single-layer WS₂ nanosheet, one impact of a neutral 15 eV Ar atom, along the surface normal, aimed 0.1 Å off the outermost atom (S), line of flight 0.10 Å from S at the top and 1.73 Å from W 1.6 Å down from the top, substrate at 0 K, depths positive below the host's highest atom, negative above by r2SCAN molecular dynamics (remark: one trajectory, not a mean) -> depth z of the projectile 81.5 fs into the simulation -1.92 Å, depth z of the projectile 96.8 fs into the simulation -2.57 Å, depth z of the projectile 110.6 fs into the simulation -3.22 Å
initially bare Si(100), with buckled dimers (p(2×2)), after adding 13.5 F per nm², one impact of a neutral 35 eV Ar atom, incident along the normal, aimed at a point 0.1 Å from the highest Si atom, on a line that passes 1.30 Å from F 0.8 Å above the top and 1.50 Å from F 0.6 Å above the top, slab at 0 K, depths below the host's highest atom, negative above it by r2SCAN molecular dynamics (remark: one trajectory, not a mean) -> depth z of the projectile 1 fs into the simulation -3.75 Å, depth z of the projectile 6 fs into the simulation -3.10 Å, depth z of the projectile 11 fs into the simulation -2.45 Å, depth z of the projectile 16.4 fs into the simulation -1.81 Å, depth z of the projectile 21.8 fs into the simulation -1.33 Å, depth z of the projectile 27.8 fs into the simulation -1.19 Å
Si₀.₅Ge₀.₅(100)-(2×1):Cl surface with one Cl bonded to each dimer atom, one impact of a neutral 35 eV Ar atom, normal incidence, aimed at a point 0.1 Å from the middle of the widest gap between the top atoms, trajectory passing 1.85 Å from a Ge atom 1.2 Å below the top and 0.23 Å from a Ge atom 2.5 Å below the top, slab at 0 K, depth measured down from the host's highest atom, negative above it by r2SCAN molecular dynamics (remark: the slab is thin for this impact; one trajectory, not a mean) -> depth z of the projectile 31.3 fs into the simulation -0.66 Å, depth z of the projectile 36.4 fs into the simulation -0.01 Å, depth z of the projectile 48.8 fs into the simulation 1.22 Å, depth z of the projectile 51.6 fs into the simulation 1.29 Å, depth z of the projectile 108.8 fs into the simulation -0.58 Å, depth z of the projectile 180.2 fs into the simulation -3.11 Å
reconstructed amorphous SiO₂ with F, one impact of a neutral 15 eV Ar atom, incident along the normal, aimed at a point 0.1 Å from the highest atom, which is F, on a line that passes 0.10 Å from F 0.8 Å above the top and 1.02 Å from Si 0.4 Å below the top, slab at 0 K, depths below the host's highest atom, negative above it by r2SCAN molecular dynamics (remark: one trajectory, not a mean; a learned potential made the glass) -> depth z of the projectile 111.8 fs into the simulation -1.14 Å, depth z of the projectile 153.2 fs into the simulation -0.73 Å, depth z of the projectile 279.1 fs into the simulation 0.34 Å, depth z of the projectile 405.1 fs into the simulation 1.40 Å, depth z of the projectile 573.1 fs into the simulation 2.66 Å, depth z of the projectile 699.1 fs into the simulation 2.72 Å
β-Si₃N₄(0001) carrying 6.0 nm⁻² NH₂ and 6.0 nm⁻² NH, NH₂-to-F exchanged at 6.0 nm⁻², one impact of a neutral 25 eV Ar atom, normal incidence, impact parameters 0.14 Å to H (0.7 Å above the surface) and 0.53 Å to N (0.2 Å below), slab at 0 K, depth measured from the topmost host atom, positive inward by r2SCAN molecular dynamics (remark: one trajectory, not a mean) -> depth z of the projectile 43.9 fs into the simulation -0.42 Å, depth z of the projectile 73.1 fs into the simulation -0.16 Å, depth z of the projectile 114.6 fs into the simulation -1.02 Å, depth z of the projectile 144.5 fs into the simulation -2.14 Å, depth z of the projectile 158.2 fs into the simulation -2.69 Å, depth z of the projectile 185.9 fs into the simulation -3.83 Å
fluorinated m-HfO₂(-111) slab with F coverage of 18.3 nm⁻², one impact of a neutral 25 eV He atom, normal incidence, impact parameters 1.14 Å to F (1.0 Å above the surface) and 1.30 Å to Hf (0.5 Å below), slab at 0 K, depth measured from the topmost host atom, positive inward by r2SCAN molecular dynamics (remark: the slab is thin for this impact; one trajectory, not a mean) -> depth z of the projectile 12.3 fs into the simulation 0.26 Å, depth z of the projectile 14.4 fs into the simulation 0.84 Å, depth z of the projectile 34.6 fs into the simulation 4.47 Å, depth z of the projectile 43.3 fs into the simulation 5.88 Å, depth z of the projectile 107.4 fs into the simulation 5.94 Å, depth z of the projectile 182.8 fs into the simulation 4.82 Å
p(2×1)-O/Mo(110) with O at 0.5 ML in 3-fold hollow sites, one impact of a neutral 25 eV Kr atom, along the surface normal, aiming point 0.1 Å from the uppermost Mo atom, trajectory missing O 1.1 Å above the top by 1.77 Å and O 1.1 Å above the top by 1.78 Å, 0 K slab, depth d > 0 below the host's highest atom, d < 0 above it by r2SCAN molecular dynamics (remark: one trajectory, not a mean) -> depth z of the projectile 1.3 fs into the simulation -4.32 Å, depth z of the projectile 9.8 fs into the simulation -3.67 Å, depth z of the projectile 18.4 fs into the simulation -3.02 Å, depth z of the projectile 27.3 fs into the simulation -2.37 Å, depth z of the projectile 37.4 fs into the simulation -1.75 Å, depth z of the projectile 40 fs into the simulation -1.64 Å
rearranged form of amorphous Al2O3 with F, one impact of a neutral 15 eV Ar atom, incident along the normal, aimed at a point 0.1 Å from the highest atom, which is F, on a line that passes 0.07 Å from F 1.3 Å above the top and 0.98 Å from Al at the top, slab at 0 K, depths below the host's highest atom, negative above it by r2SCAN molecular dynamics (remark: one trajectory, not a mean; a learned potential made the glass) -> depth z of the projectile 1.3 fs into the simulation -4.56 Å, depth z of the projectile 8.9 fs into the simulation -3.91 Å, depth z of the projectile 16.7 fs into the simulation -3.26 Å, depth z of the projectile 24 fs into the simulation -2.76 Å, depth z of the projectile 28 fs into the simulation -2.58 Å, depth z of the projectile 63.1 fs into the simulation -1.95 Å